DFT results

We ran DFT (r2SCAN) on orthorhombic Re2BaO6 (Pbam) and found that its density ρ is 8.34 g cm⁻³, its energy above the convex hull of competing phases is 34 meV/atom, its cohesive energy (E_coh) is 5.84 eV atom⁻¹ and its N(EF) is 0.20 per eV per atom.

We ran DFT (r2SCAN) on tetragonal Al3Pd4Mg (I4/mmm) and found that its density ρ is 7.59 g cm⁻³, its energy above the convex hull of competing phases is 12 meV/atom, its cohesive energy (E_coh) is 4.48 eV atom⁻¹ and its N(EF) is 0.32 per eV per atom.

We ran DFT (r2SCAN) on orthorhombic ordered Sc0.5Al0.5N (Pna21) and found that its density ρ is 3.42 g cm⁻³, its energy above the convex hull of competing phases is 177 meV/atom and its cohesive energy (E_coh) is 6.03 eV atom⁻¹.

When Sr2PaP3 (C2/c) is calculated with r²SCAN+rVV10, the density ρ is 5.23 g cm⁻³, the energy above the convex hull of competing phases is 38 meV/atom and the cohesive energy (E_coh) is 4.97 eV atom⁻¹.

When triclinic Mo2RuTe4 (P-1) is calculated with r²SCAN+rVV10, the density ρ is 7.54 g cm⁻³, the energy above the convex hull of competing phases is -31 meV/atom and the cohesive energy (E_coh) is 4.43 eV atom⁻¹.

We ran DFT (r2SCAN) on tetragonal Al4Nb (I4/m) and found that its density ρ is 4.16 g cm⁻³, its energy above the convex hull of competing phases is 127 meV/atom, its cohesive energy (E_coh) is 4.42 eV atom⁻¹ and its N(EF) is 0.56 per eV per atom.

We ran DFT (r2SCAN) on orthorhombic RuYSi3 (Cmmm) and found that its density ρ is 5.08 g cm⁻³, its cohesive energy (E_coh) is 5.50 eV atom⁻¹ and its N(EF) is 0.513 per eV per atom.

We ran DFT (r2SCAN) on orthorhombic Y4O4S3 (Amm2) and found that its density ρ is 4.61 g cm⁻³, its energy above the convex hull of competing phases is 27 meV/atom and its cohesive energy (E_coh) is 6.51 eV atom⁻¹.

We ran DFT (r2SCAN) on tetragonal Ga8CuSc2 (P4/mmm) and found that its density ρ is 6.42 g cm⁻³, its energy above the convex hull of competing phases is 18 meV/atom, its cohesive energy (E_coh) is 3.53 eV atom⁻¹ and its N(EF) is 0.34 per eV per atom.

We ran DFT (r2SCAN) on hexagonal sodium hexafluorohafnate(IV) (P-62m) and found that its density ρ is 5.68 g cm⁻³, its energy above the convex hull of competing phases is 24 meV/atom and its cohesive energy (E_coh) is 5.18 eV atom⁻¹.

Experimentally, VO (rock-salt, Fm-3m) has a density of 5.6 g/cm³ (stoichiometric VO1.00 with many lattice vacancies, pycnometry). We ran SCAN on triclinic vanadium(II) oxide (P-1) and found that its density ρ is 5.02 g cm⁻³.

When triclinic Mo5Cu4O17 (P-1) is calculated with DFT (r2SCAN), the density ρ is 5.35 g cm⁻³, the energy above the convex hull of competing phases is 1 meV/atom and the cohesive energy (E_coh) is 5.26 eV atom⁻¹.